{"formula": "uncovered (110) face of tungsten", "case": "Cl atom (bonded to 3 W of the surface; one of 3 alike) of reacted NbCl5 (split into Cl2Nb (on W) and 3 × Cl (on W)), coverage 0.88 per nm²", "xc": "RPBE ΔSCF on r²SCAN+rVV10 geometries", "remark": "its lab check passed, but had no case like this; other products may be lower", "Cl 2p3/2 binding energy (referenced to the Fermi level, calibrated to one measured line) [eV]": 199.50}
{"formula": "bare Ge(100), with buckled dimers (p(2×2))", "case": "Cl atom (bonded to Zr, and to Ge of the surface) of intact adsorbed ZrCl4, coverage 0.78 per nm²", "xc": "r²SCAN ΔSCF on r²SCAN+rVV10 geometries", "remark": "its lab check passed, but had no case like this", "Cl 2p3/2 core-level binding energy (CLBE, from the surface's pre-adsorption vacuum level, aligned to one measured peak) [eV]": 204.01}
{"formula": "a-HfO2 (6.7 F/nm²)", "case": "Cl atom (bonded to Ta, and to Hf of the surface; one of 2 alike) of intact adsorbed TaCl5, coverage 0.84 per nm²", "xc": "HSE06 ΔSCF on r²SCAN+rVV10 geometries", "remark": "its lab check passed, but had no case like this; one small patch, and a learned potential made the glass; the surface is metastable, as it has a lower form", "Cl 2p3/2 core-level binding energy (CLBE, from the surface's pre-adsorption vacuum level, aligned to one measured peak) [eV]": 205.40}
{"formula": "Ru(0001), with a quarter layer of O in hcp hollows (2×2)", "case": "Cl atom (in Cl4W; bonded to W, and to 2 Ru of the surface; Cl-W 2.75 Å, Cl-surface Ru 2.52 Å) of reacted WCl6 (split into Cl4W (on O and Ru) and 2 × Cl (on Ru)), coverage 0.99 per nm²", "xc": "RPBE ΔSCF on r²SCAN+rVV10 geometries", "remark": "its lab check passed, but had no case like this; other products may be lower", "Cl 2p3/2 binding energy (referenced to the Fermi level, calibrated to one measured line) [eV]": 198.50}
{"formula": "uncovered (111) face of aluminum", "case": "Cl atom (bonded to Al of the surface) of the adsorbed product of the step SiCl4 → SiCl3* + Cl*, coverage 0.91 per nm²", "xc": "PBEsol ΔSCF on r²SCAN+rVV10 geometries", "remark": "its lab check passed, but had no case like this; the product may have lower forms", "Cl 2p3/2 binding energy (referenced to the Fermi level, calibrated to one measured line) [eV]": 198.11}
{"formula": "hydroxylated α-Al2O3(0001), with 15.3 bridging OH per nm²", "case": "Cl atom (in Cl3HOW; bonded to W; one of 3 alike) of the adsorbed product of the step O-WCl4* + H2O → O-WCl3(OH)* + HCl (earlier: WCl5 binds at O-H and loses Cl as HCl), coverage 0.73 per nm²", "xc": "HSE06 ΔSCF on r²SCAN+rVV10 geometries", "remark": "its lab check passed, but had no case like this; the product may have lower forms", "Cl 2p3/2 core-level binding energy (CLBE, from the surface's pre-adsorption vacuum level, aligned to one measured peak) [eV]": 202.17}
{"formula": "uncovered (0001) face of cobalt", "case": "Cl atom (in Cl3OW; bonded to W, and to Co of the surface) of reacted WOCl4 (split into Cl3OW (on Co) and Cl (on Co)), coverage 1.19 per nm²", "xc": "PBEsol ΔSCF on r²SCAN+rVV10 geometries", "remark": "its lab check passed, but had no case like this; other products may be lower", "Cl 2p3/2 binding energy (referenced to the Fermi level, calibrated to one measured line) [eV]": 198.90}
{"formula": "pristine bixbyite-type In2O3(111)", "case": "Cl atom (in Cl4Ta; bonded to Ta, and to In of the surface; Cl-Ta 2.55 Å, Cl-surface In 2.51 Å) of reacted TaCl5 (split into Cl4Ta (on In and O) and Cl (on In)), coverage 0.56 per nm²", "xc": "r²SCAN ΔSCF on r²SCAN+rVV10 geometries", "remark": "its lab check passed, but had no case like this; other products may be lower", "Cl 2p3/2 core-level binding energy (CLBE, from the surface's pre-adsorption vacuum level, aligned to one measured peak) [eV]": 204.09}
{"formula": "β-Si3N4 (0001) with surface densities of 6.0 nm⁻² for NH2 and 6.0 nm⁻² for NH", "case": "Cl atom (in BClH3N2; bonded to B; accepting an H bond from N) of the adsorbed product of the step N-BCl2* + N2H4 → N-BCl(NHNH2)* + HCl (earlier: BCl3 binds at N-H and loses Cl as HCl), coverage 0.67 per nm²", "xc": "HSE06 ΔSCF on r²SCAN+rVV10 geometries", "remark": "its lab check passed, but had no case like this; the product may have lower forms", "Cl 2p3/2 core-level binding energy (CLBE, from the surface's pre-adsorption vacuum level, aligned to one measured peak) [eV]": 203.88}
{"formula": "amorphous Ta2O5 with 4.7 OH groups/nm²", "case": "Cl atom (in AlCl2; bonded to Al) of the adsorbed product of the step O-H* + AlCl3 → O-AlCl2* + HCl, coverage 0.79 per nm²", "xc": "r²SCAN ΔSCF on r²SCAN+rVV10 geometries", "remark": "its lab check passed, but had no case like this; one small patch, and a learned potential made the glass; the surface is metastable, as it has a lower form; the product may have lower forms", "Cl 2p3/2 core-level binding energy (CLBE, from the surface's pre-adsorption vacuum level, aligned to one measured peak) [eV]": 202.91}
{"formula": "uncovered (110) face of molybdenum", "case": "Cl atom (bonded to 3 Mo of the surface) of reacted WOCl4 (split into Cl3OW (on Mo) and Cl (on Mo)), coverage 0.89 per nm²", "xc": "RPBE ΔSCF on r²SCAN+rVV10 geometries", "remark": "its lab check passed, but had no case like this; other products may be lower", "Cl 2p3/2 binding energy (referenced to the Fermi level, calibrated to one measured line) [eV]": 199.39}
{"formula": "Ir(111), with a quarter layer of O in fcc hollows (2×2)", "case": "Cl atom (bonded to Sn; one of 2 alike) of intact adsorbed SnCl4, coverage 0.98 per nm²", "xc": "PBEsol ΔSCF on r²SCAN+rVV10 geometries", "remark": "its lab check passed, but had no case like this; at best metastable, as a reacted form is lower", "Cl 2p3/2 binding energy (referenced to the Fermi level, calibrated to one measured line) [eV]": 197.79}
{"formula": "H–Si(110) (one Si–H bond per top-layer atom)", "case": "Cl atom (bonded to Si of the surface) of reacted ClF3 (split into Cl (on Si) and 3 × F (on Si)), coverage 0.80 per nm²", "xc": "r²SCAN ΔSCF on r²SCAN+rVV10 geometries", "remark": "other products may be lower", "Cl 2p3/2 core-level binding energy (CLBE, from the surface's pre-adsorption vacuum level, aligned to one measured peak) [eV]": 203.72}
{"formula": "uncovered (111) face of rhodium", "case": "Cl atom (bonded to Mo, and to 2 Rh of the surface; one of 2 alike) of intact adsorbed MoOCl4, coverage 1.01 per nm²", "xc": "RPBE ΔSCF on r²SCAN+rVV10 geometries", "remark": "its lab check passed, but had no case like this; at best metastable, as a reacted form is lower", "Cl 2p3/2 binding energy (referenced to the Fermi level, calibrated to one measured line) [eV]": 198.92}
{"formula": "bare AlN(10-10)", "case": "Cl atom (bonded to 2 Al of the surface) of the adsorbed product of the step TiCl4 → TiCl3* + Cl*, coverage 1.08 per nm²", "xc": "HSE06 ΔSCF on r²SCAN+rVV10 geometries", "remark": "its lab check passed, but had no case like this; the product may have lower forms", "Cl 2p3/2 core-level binding energy (CLBE, from the surface's pre-adsorption vacuum level, aligned to one measured peak) [eV]": 203.51}
{"formula": "bare GaN (10-10) substrate", "case": "Cl atom (bonded to Cl, and to Ga of the surface) of intact adsorbed Cl2, coverage 1.01 per nm²", "xc": "HSE06 ΔSCF on r²SCAN+rVV10 geometries", "remark": "its lab check passed, but had no case like this; at best metastable, as a reacted form is lower; less sure, as electrons probably drifted into a level that the hole pulls down", "Cl 2p3/2 core-level binding energy (CLBE, from the surface's pre-adsorption vacuum level, aligned to one measured peak) [eV]": 204.92}
{"formula": "bare Pd(111)", "case": "Cl atom (in Cl2Si; bonded to Si; one of 2 alike) of reacted SiH2Cl2 (split into Cl2Si (on Pd) and 2 × H (on Pd)), coverage 0.95 per nm²", "xc": "r²SCAN ΔSCF on r²SCAN+rVV10 geometries", "remark": "its lab check passed, but had no case like this; other products may be lower", "Cl 2p3/2 binding energy (referenced to the Fermi level, calibrated to one measured line) [eV]": 198.65}
{"formula": "TiN(111), with a full layer of NH in the places of the next N", "case": "Cl atom (in AlCl2; bonded to Al; accepting an H bond from N; one of 2 alike) of the adsorbed product of the step N-H* + AlCl3 → N-AlCl2* + HCl, coverage 1.08 per nm²", "xc": "r²SCAN ΔSCF on r²SCAN+rVV10 geometries", "remark": "its lab check passed, but had no case like this; an idealized termination; the product may have lower forms", "Cl 2p3/2 binding energy (referenced to the Fermi level, calibrated to one measured line) [eV]": 199.21}
{"formula": "bare Si0.5Ge0.5(100), with buckled dimers (p(2×2))", "case": "Cl atom (bonded to Ta; Cl-Ta 2.31 Å; one of 3 alike) of intact adsorbed TaCl5, coverage 0.82 per nm²", "xc": "r²SCAN ΔSCF on r²SCAN+rVV10 geometries", "remark": "its lab check passed, but had no case like this; one random arrangement of the alloy; partly dissociated, with a bond stretched by over 18%; less sure, as electrons probably drifted into a level that the hole pulls down", "Cl 2p3/2 core-level binding energy (CLBE, from the surface's pre-adsorption vacuum level, aligned to one measured peak) [eV]": 204.06}
{"formula": "bare Pt(111)", "case": "Cl atom (bonded to 3 Pt of the surface) of the adsorbed product of the step MoOCl4 → MoOCl3* + Cl*, coverage 0.94 per nm²", "xc": "RPBE ΔSCF on r²SCAN+rVV10 geometries", "remark": "its lab check passed, but had no case like this; the program warned about the relaxation's electronic state; the product may have lower forms", "Cl 2p3/2 binding energy (referenced to the Fermi level, calibrated to one measured line) [eV]": 198.49}
{"formula": "diamond(111), with one H on each top C atom", "case": "Cl atom (in Cl3Hf; bonded to Hf; one of 3 alike) of the adsorbed product of the step C-H* + HfCl4 → C-HfCl3* + HCl, coverage 1.14 per nm²", "xc": "r²SCAN ΔSCF on r²SCAN+rVV10 geometries", "remark": "its lab check passed, but had no case like this; the product may have lower forms", "Cl 2p3/2 core-level binding energy (CLBE, from the surface's pre-adsorption vacuum level, aligned to one measured peak) [eV]": 203.79}
{"formula": "zinc-blende ZnS(110) with one H2S per top-layer Zn, one third dissociated to SH + H", "case": "Cl atom (in Cl4Hf; bonded to Hf; Cl-Hf 2.34 Å; one of 2 alike) of reacted HfCl4 (turned into Cl4H2HfS (with H2S from the slab, on S and Zn)), coverage 0.82 per nm²", "xc": "PBEsol ΔSCF on r²SCAN+rVV10 geometries", "remark": "its lab check passed, but had no case like this; the surface is metastable, as it has a lower form; other products may be lower", "Cl 2p3/2 core-level binding energy (CLBE, from the surface's pre-adsorption vacuum level, aligned to one measured peak) [eV]": 203.60}